Simulation summary

Q: What does r²SCANh give for Mg2Hg2Se3Te (R3m, No. 160)?
A: The computed energy band gap is 0.9 eV.

Q: What does DFT-LDA give for Ta2NbMo3C3 (P3m1, No. 156)?
A: The computed energy band gap is 0.0 eV.